Q: What does anisotropic Eliashberg theory in r2SCAN give for Sc4TaN5 (C2/m, monoclinic)?
A: The superconducting temperature by anisotropic Eliashberg theory in r2SCAN is 7.9 K.

Q: What does G0W0 with spin-orbit coupling give for Pb3CdNb2O9 (Cm, monoclinic)?
A: The calculated band gap is 4.11 eV.

Q: What does r2SCAN meta-GGA give for the Ca2LaTaO6 (111) surface (Pc, monoclinic)?
A: The surface energy is 1.21 J/m².

Task: estimate the r2SCAN+rVV10 result for CsHg2Br4 (P1, triclinic).
Answer: shear modulus 4 GPa and Young's modulus 10 GPa

Task: estimate the r2SCAN meta-GGA result for the Ta6Mo (401) surface (C2/m, monoclinic).
Answer: work function 4.80 eV

Task: estimate the r2SCAN meta-GGA result for La6OsO12 (R-3, rhombohedral).
Answer: density 6.63 g/cm³, energy above competing phases 3 meV/atom and cohesive energy 6.67 eV/atom

Task: estimate the r2SCAN+U result for monoclinic Sr2MnMoO6.
Answer: density 5.46 g/cm³ and energy above competing phases -14 meV/atom
Measurements on Sr2MnMoO6 ((NH4)3FeF6 type, Fm-3m) find a density of 5.516 g/cm³ (X-ray density).

Task: estimate the r2SCAN+U result for xanthiosite (Ni3(AsO4)2) (P21/c).
Answer: bulk modulus 135 GPa

Q: What does r2SCAN meta-GGA give for the (201) surface of Sc4GeTe3 (Cmmm)?
A: The surface energy is 0.49 J/m².

Q: What does strained cells' levels (r2SCAN, without spin-orbit coupling) give for Cu2InGaO4 (P-3m1, trigonal)?
A: The holes' deformation potential is 1.9 eV.

Task: estimate the an independent-particle absorption spectrum (r2SCAN, shifted to HSE06's gap) result for pyrochlore Y2Pt2O7 (gap: HSE06, wavelength: 275, thickness: 500).
Answer: calculated height of the onset of absorption above the band gap 0.58 eV, refractive index at 275 nm 3.12 and birefringence at 275 nm 0.000

Task: estimate the Boltzmann equation in r2SCAN result for Sn3SiO8 (Immm, orthorhombic).
Answer: share of the lattice thermal conductivity that is tunnelling between modes at 300 K by the Boltzmann equation in r2SCAN 2.43 %, ratio of the best direction's lattice thermal conductivity to the worst's at 300 K by the Boltzmann equation in r2SCAN 1.63, lattice thermal conductivity in its worst direction at 300 K by the Boltzmann equation in r2SCAN 13.84 W/(m K), mean width of the phonons, as a share of their frequency, at 300 K by the Boltzmann equation in r2SCAN 1.74 % and mean lattice thermal conductivity in r2SCAN at 300 K 18.0 W/(m K)